Calculated properties

amorphous In-Ga-Zn oxide (In:Ga:Zn = 5:1:6), In atom (with a share of the trapped electrons; neighbours O at 2.10, 2.23, 2.31 and 2.47 Å; nearest metal Zn at 2.65 Å; 2.6 Å from the defect) at interstitial H (charge -1; as a hydroxyl; nearest metals Zn at 2.5 Å, In at 2.6 Å, In at 2.6 Å, Ga at 2.7 Å and Zn at 2.9 Å) | LAK ΔSCF on r2SCAN geometries (remark: not checked against measurements; a learned potential made the glass; it may ionize in a larger cell; metals trap two of the electrons, and in HSE06 such forms are almost never as stable as charge +1; without the cell's charged background, about 0.2 eV higher per unit of positive charge) | In 3d core-level binding energy shift relative to the In average in the defect-free film -0.59 eV
a-InGaZnO (In:Ga:Zn = 10:1:1), In atom (with a share of the trapped electrons; neighbours O at 2.19, 2.23, 2.27, 2.34 and 2.53 Å; nearest metal In at 2.77 Å; 3.47 Å from the defect) at interstitial H (charge -1; as a hydroxyl; nearest metals In at 2.5 Å, In at 2.6 Å, In at 2.8 Å, In at 2.8 Å and Zn at 3.4 Å) | LAK ΔSCF on r2SCAN geometries (remark: not checked against measurements; a learned potential made the glass; it may ionize in a larger cell; metals trap two of the electrons, and in HSE06 such forms are almost never as stable as charge +1; without the cell's charged background, about 0.2 eV higher per unit of positive charge) | In 3d core-level binding energy shift relative to the In average in the defect-free film -0.40 eV
bilayer model 2 of a-SiO2 on top of a-InGaZnO4, In atom (bonded to 5 O at 2.03 to 2.34 Å; 2.4 Å from the defect's centre; 1.4 Å into the amorphous InGaZnO4 from the interface) at an O vacancy (charge +2; 0.4 Å into the amorphous SiO2 from the interface) in a stack | HSE06 ΔSCF (remark: atoms' shifts narrowly missed their lab check; one small model of the interface; includes a wider rearrangement of the stack) | In 3d BE shift (reference: mean peak position inside the amorphous InGaZnO4, defect absent) 1.28 eV
low-density a-InGaZnO4 (ρ = 4.75 g/cm³), In atom (with a share of the trapped electrons; neighbours O at 2.24, 2.25, 2.44 and 2.63 Å; nearest metal Ga at 3.15 Å; 3.74 Å from the defect) at an O vacancy holding one H (charge -1; as H on metal; the missing O was bonded to 2 In and 1 Ga; nearest metals Ga at 1.7 Å, In at 2.6 Å, Ga at 3.2 Å, Zn at 3.3 Å and In at 3.5 Å) | HSE06 ΔSCF on r2SCAN geometries (remark: not checked against measurements; a learned potential made the glass; it may ionize in a larger cell; metals trap two of the electrons, and in HSE06 such forms are almost never as stable as charge +1; without the cell's charged background, about 0.2 eV higher per unit of positive charge) | In 3d core-level binding energy shift relative to the In average in the defect-free film -1.47 eV
HfO2 on InGa3Zn2O8 (both amorphous), In atom (bonded to 4 O at 2.09 to 2.36 Å and 1 In at 2.99 Å; 1.9 Å from the defect's centre; 3.5 Å into the amorphous InGa3Zn2O8 from the interface) at an O vacancy (charge 0; 4.1 Å into the amorphous InGa3Zn2O8 from the interface) in a stack | r2SCAN ΔSCF on HSE06 geometries (remark: atoms' shifts narrowly missed their lab check; one small model of the interface; includes a wider rearrangement of the stack) | In 3d core-level shift relative to the same atom in the defect-free structure -0.35 eV
InP, Ga(P) center, charge -2, atom: In with 1 Ga at 2.50 Å and 3 P at 2.60 Å, 2.5 Å from the defect | PBEsol ΔSCF on r2SCAN geometries (remark: such values missed their lab check, which had only other elements; one k-point can split like atoms by about 0.3 eV) | In 3d binding energy shift with respect to the pristine bulk -1.07 eV
a-InGaZnO (In:Ga:Zn = 2:2:1), In atom (neighbours O at 2.16, 2.17, 2.23, 2.25 and 2.34 Å; H at 1.84 Å; nearest metal Ga at 3.19 Å; 1.84 Å from the defect) at interstitial H (charge -1; as H on metal; nearest metals In at 1.8 Å, In at 1.9 Å, Ga at 2.7 Å, Ga at 3.2 Å and In at 3.4 Å) | r2SCAN ΔSCF (remark: not checked against measurements; a learned potential made the glass; usually not the lowest form at this charge; without the cell's charged background, about 0.2 eV higher per unit of positive charge) | In 3d core-level binding energy shift relative to the In average in the defect-free film -0.34 eV
amorphous In-Ga-Zn oxide (In:Ga:Zn = 3:1:1), In atom (neighbours O at 2.07, 2.08, 2.12, 2.13 and 2.27 Å; nearest metal In at 3.21 Å), defect-free, quenched sample 2 | HSE06 ΔSCF on r2SCAN geometries (remark: not checked against measurements; a learned potential made the glass) | In 3d core-level binding energy shift relative to the In average in the defect-free film -0.15 eV
a-InGaZnO (In:Ga:Zn = 2:1:3), In atom (with a share of the trapped electrons; neighbours O at 2.02, 2.23, 2.50 and 2.57 Å; H at 2.39 Å; nearest metal Zn at 2.46 Å; 1.86 Å from the defect) at an O vacancy holding one H (charge -1; as H on metal; the missing O was bonded to 1 In, 1 Ga and 2 Zn; nearest metals In at 1.9 Å, Ga at 1.9 Å, Zn at 2.4 Å, Zn at 2.4 Å and Zn at 3.4 Å) | HSE06 ΔSCF on r2SCAN geometries (remark: not checked against measurements; a learned potential made the glass; it may ionize in a larger cell; metals trap two of the electrons, and in HSE06 such forms are almost never as stable as charge +1; without the cell's charged background, about 0.2 eV higher per unit of positive charge) | In 3d core-level binding energy shift relative to the In average in the defect-free film -0.18 eV
amorphous In-Ga-O with In:Ga = 3:1, In atom (neighbours O at 2.14, 2.20, 2.21, 2.33, 2.41 and 2.48 Å; H at 1.84 Å; nearest metal In at 3.33 Å; 1.84 Å from the defect) at interstitial H (charge -1; as H on metal; nearest metals In at 1.8 Å, In at 2.0 Å, Ga at 2.8 Å, In at 3.0 Å and Ga at 3.7 Å) | r2SCAN ΔSCF (remark: not checked against measurements; a learned potential made the glass; usually not the lowest form at this charge; without the cell's charged background, about 0.2 eV higher per unit of positive charge) | In 3d core-level binding energy shift relative to the In average in the defect-free film -0.26 eV
a-InGaZnO (In:Ga:Zn = 2:1:1), In atom (with a share of the trapped electrons; neighbours O at 2.12, 2.18, 2.20 and 2.33 Å; nearest metal In at 2.98 Å; 1.92 Å from the defect) at an O vacancy (charge 0; the missing O was bonded to 4 In; nearest metals In at 1.7 Å, In at 1.9 Å, In at 2.4 Å, In at 2.7 Å and In at 3.6 Å) | HSE06 ΔSCF on r2SCAN geometries (remark: not checked against measurements; a learned potential made the glass) | In 3d core-level binding energy shift relative to the In average in the defect-free film 0.00 eV
amorphous In-Zn-O with In:Zn = 1:1, In atom (neighbours O at 2.07, 2.14, 2.20 and 2.21 Å; H at 1.81 Å; nearest metal Zn at 2.94 Å; 1.81 Å from the defect) at interstitial H (charge -1; as H on metal; nearest metals In at 1.8 Å, Zn at 2.3 Å, Zn at 2.6 Å, Zn at 2.7 Å and In at 3.2 Å) | r2SCAN ΔSCF (remark: not checked against measurements; a learned potential made the glass; usually not the lowest form at this charge; without the cell's charged background, about 0.2 eV higher per unit of positive charge) | In 3d core-level binding energy shift relative to the In average in the defect-free film -0.43 eV
a-InGaZnO (In:Ga:Zn = 1:3:2), In atom (neighbours O at 2.05, 2.05, 2.11, 2.24 and 2.35 Å; nearest metal Zn at 3.17 Å), sample 4, generated by quenching, no defect introduced | r2SCAN ΔSCF (remark: not checked against measurements; a learned potential made the glass) | In 3d core-level binding energy shift relative to the In average in the defect-free film 0.08 eV
a-InGaZnO (In:Ga:Zn = 4:2:3), In atom (neighbours O at 2.05, 2.07, 2.13 and 2.14 Å; H at 2.00 Å; nearest metal In at 3.30 Å; 2.0 Å from the defect) at interstitial H (charge -1; as H on metal; nearest metals In at 2.0 Å, In at 2.0 Å, In at 2.3 Å, Zn at 3.0 Å and Zn at 3.0 Å) | HSE06 ΔSCF on r2SCAN geometries (remark: not checked against measurements; a learned potential made the glass; usually not the lowest form at this charge; includes a lasting rearrangement of the glass; without the cell's charged background, about 0.2 eV higher per unit of positive charge) | In 3d core-level binding energy shift relative to the In average in the defect-free film -0.10 eV
a-InGaZnO (In:Ga:Zn = 4:1:1), In atom (neighbours O at 2.06, 2.10, 2.10, 2.11 and 2.45 Å; nearest metal Ga at 3.01 Å; 2.39 Å from the defect) at an O vacancy (charge +2; the missing O was bonded to 3 In and 1 Ga; nearest metals In at 2.2 Å, In at 2.3 Å, In at 2.4 Å, Ga at 2.4 Å and In at 3.1 Å) | LAK ΔSCF on r2SCAN geometries (remark: not checked against measurements; a learned potential made the glass; without the cell's charged background, about 0.2 eV higher per unit of positive charge) | In 3d core-level binding energy shift relative to the In average in the defect-free film 0.65 eV
a-InGaZnO (In:Ga:Zn = 1:3:6), In atom (neighbours O at 2.10, 2.12, 2.16, 2.19 and 2.35 Å; nearest metal Ga at 2.87 Å; 3.74 Å from the defect) at an O vacancy (charge +2; the missing O was bonded to 2 Ga and 1 Zn; nearest metals Ga at 1.8 Å, Zn at 2.0 Å, Ga at 2.7 Å, Zn at 3.0 Å and Zn at 3.5 Å) | r2SCAN ΔSCF (remark: not checked against measurements; a learned potential made the glass; includes a lasting rearrangement of the glass; without the cell's charged background, about 0.2 eV higher per unit of positive charge) | In 3d core-level binding energy shift relative to the In average in the defect-free film 0.53 eV
amorphous In-Zn-O with In:Zn = 5:1, In atom (neighbours O at 2.12, 2.15, 2.20, 2.21 and 2.30 Å; nearest metal In at 3.16 Å; 3.34 Å from the defect) at an O vacancy (charge +2; the missing O was bonded to 3 In; nearest metals In at 2.0 Å, In at 2.3 Å, In at 2.7 Å, In at 3.2 Å and In at 3.3 Å) | r2SCAN ΔSCF (remark: not checked against measurements; a learned potential made the glass; without the cell's charged background, about 0.2 eV higher per unit of positive charge) | In 3d core-level binding energy shift relative to the In average in the defect-free film 0.52 eV
diamond cubic Si in Fd-3m, In on Si's site next to interstitial H, charge 0, atom: In with 1 H at 1.88 Å and 3 Si at 2.48 to 2.51 Å, part of the defect | r2SCAN ΔSCF (remark: such values missed their lab check, which had only other elements; one k-point can split like atoms by about 0.3 eV) | In 3d core-level shift with respect to In_Si in the -1 charge state 0.97 eV | initial-state In 3d binding-energy shift with respect to the In_Si defect with charge -1 0.85 eV | final-state relaxation contribution to the In 3d BE shift (reference: In on the Si sublattice at charge -1) 0.12 eV
a-InGaZnO (In:Ga:Zn = 1:1:4), metal with a share of the trapped electrons at interstitial H (charge -1; with two electrons trapped on metals) | r2SCAN ΔSCF (remark: not checked against measurements; a learned potential made the glass; without the cell's charged background, about 0.2 eV higher per unit of positive charge; some sites may ionize in a larger cell; some sites aren't minima in HSE06; some sites include a lasting rearrangement of the glass; most sites are probably less stable than at charge +1) | avg. ΔBE(In 3d) (16 In sites, vs. mean In BE of the defect-free film) -0.49 eV | In 3d binding energy minus its mean value in the defect-free film (minimum over 16 In sites) -0.77 eV | In 3d core-level binding energy shift relative to the In average in the defect-free film (maximum over 16 sites where the atom is In) -0.14 eV | In 3d core-level shift (CLS) averaged over the 8 sites with 3 O as bonded neighbours and referenced to the mean In binding energy in the defect-free film -0.47 eV | In 3d core-level shift (CLS) averaged over the 7 sites with 4 O as bonded neighbours and referenced to the mean In binding energy in the defect-free film -0.52 eV
Al2O3 on InGaZnO4 (both amorphous), In atom (bonded to 5 O at 2.02 to 2.32 Å; 2.5 Å into the amorphous InGaZnO4 from the interface) in a stack | PBEsol ΔSCF on HSE06 geometries (remark: atoms' shifts narrowly missed their lab check; one small model of the interface) | indium 3d binding energy minus its average over the interior of the amorphous InGaZnO4 layer -0.45 eV | In 3d XPS shift (initial-state part, referenced to the average peak position inside the amorphous InGaZnO4 film) -0.53 eV | In 3d final-state shift vs. the mean BE inside the a-InGaZnO4 layer 0.08 eV
HfO2/InP(001) stack (In-terminated substrate), In atom (bonded to 2 O at 2.12 to 2.14 Å and 2 P at 2.54 to 2.57 Å; 0.6 Å into the InP from the interface) in a stack | HSE06 ΔSCF (remark: atoms' shifts narrowly missed their lab check; one small model of the interface) | core-level shift (CLS) of In 3d from its mean binding energy at interior sites of the InP 0.16 eV
Al2O3 on InGa3Zn2O8 (both amorphous), In atom (bonded to 5 O at 2.01 to 2.35 Å; 6.2 Å into the amorphous InGa3Zn2O8 from the interface) in a stack | r2SCAN ΔSCF on HSE06 geometries (remark: atoms' shifts narrowly missed their lab check; one small model of the interface) | indium 3d binding energy minus its average over the interior of the amorphous InGa3Zn2O8 layer -0.07 eV
In2O3 (amorphous), In atom (neighbours O at 2.08, 2.13, 2.15, 2.18 and 2.20 Å; nearest metal In at 3.25 Å; 2.57 Å from the defect) at interstitial H (charge +1; as a hydroxyl; nearest metals In at 2.6 Å, In at 2.6 Å, In at 2.7 Å, In at 3.1 Å and In at 3.3 Å) | LAK ΔSCF on r2SCAN geometries (remark: not checked against measurements; a learned potential made the glass; without the cell's charged background, about 0.2 eV higher per unit of positive charge) | In 3d core-level binding energy shift relative to the In average in the defect-free film 0.11 eV
a-InGaZnO (In:Ga:Zn = 1:2:1), In atom (with a share of the trapped electrons; neighbours O at 2.12, 2.12, 2.17 and 2.31 Å; nearest metal Ga at 2.56 Å; 1.72 Å from the defect) at an O vacancy (charge 0; the missing O was bonded to 1 In, 2 Ga and 1 Zn; nearest metals Ga at 1.6 Å, In at 1.7 Å, Ga at 2.1 Å, Zn at 2.5 Å and Zn at 3.6 Å) | LAK ΔSCF on r2SCAN geometries (remark: not checked against measurements; a learned potential made the glass) | In 3d core-level binding energy shift relative to the In average in the defect-free film -0.77 eV
a-InGaZnO (In:Ga:Zn = 5:1:3), In atom (neighbours O at 2.07, 2.18, 2.19, 2.29 and 2.47 Å; H at 1.83 Å; nearest metal Zn at 2.86 Å; 1.83 Å from the defect) at interstitial H (charge -1; as H on metal; nearest metals In at 1.8 Å, Zn at 1.9 Å, In at 2.3 Å, Ga at 2.5 Å and Zn at 3.4 Å) | HSE06 ΔSCF on r2SCAN geometries (remark: not checked against measurements; a learned potential made the glass; usually not the lowest form at this charge; without the cell's charged background, about 0.2 eV higher per unit of positive charge) | In 3d core-level binding energy shift relative to the In average in the defect-free film -0.01 eV
amorphous In-Ga-O with In:Ga = 1:1, In atom (with a share of the trapped electrons; neighbours O at 2.09, 2.19, 2.29 and 2.38 Å; nearest metal In at 2.87 Å; 1.55 Å from the defect) at an O vacancy (charge 0; the missing O was bonded to 2 In and 1 Ga; nearest metals In at 1.6 Å, In at 1.8 Å, Ga at 2.2 Å, Ga at 3.6 Å and Ga at 3.7 Å) | HSE06 ΔSCF on r2SCAN geometries (remark: not checked against measurements; a learned potential made the glass) | In 3d core-level binding energy shift relative to the In average in the defect-free film -0.61 eV
CuAu-I ordered In0.5Ga0.5As, Zr(Ga) center, In and Ga in alternate (001) planes (the real alloy is mostly random), charge +1, atom: In with 4 As at 2.62 to 2.65 Å, 4.2 Å from the defect | HSE06 ΔSCF on r2SCAN geometries (remark: such values missed their lab check, which had only other elements; one k-point can split like atoms by about 0.3 eV) | In 3d binding energy shift with respect to the pristine bulk 0.26 eV
amorphous In-Ga-O with In:Ga = 2:1, In atom (with a share of the trapped electrons; neighbours O at 2.07, 2.13, 2.17 and 2.34 Å; nearest metal Ga at 2.88 Å; 1.51 Å from the defect) at an O vacancy (charge 0; the missing O was bonded to 2 In and 1 Ga; nearest metals In at 1.5 Å, In at 1.8 Å, Ga at 1.9 Å, Ga at 3.5 Å and In at 3.6 Å) | HSE06 ΔSCF on r2SCAN geometries (remark: not checked against measurements; a learned potential made the glass) | In 3d core-level binding energy shift relative to the In average in the defect-free film -0.71 eV
amorphous In-Zn oxide (In:Zn = 1:2), In atom (with a share of the trapped electrons; neighbours O at 2.16, 2.16, 2.16 and 2.25 Å; nearest metal Zn at 2.87 Å; 1.77 Å from the defect) at an O vacancy (charge 0; the missing O was bonded to 2 In and 2 Zn; nearest metals Zn at 1.7 Å, In at 1.8 Å, In at 2.1 Å, Zn at 2.9 Å and Zn at 3.5 Å) | LAK ΔSCF on r2SCAN geometries (remark: not checked against measurements; a learned potential made the glass; it may ionize in a larger cell) | In 3d core-level binding energy shift relative to the In average in the defect-free film -0.60 eV